| Crystal | Symmetry | Functional | Volume [Å³/atom] |
|---|---|---|---|
| RbCo<sub>2</sub>As<sub>2</sub> | I4/mmm | r2SCAN | 20.2 |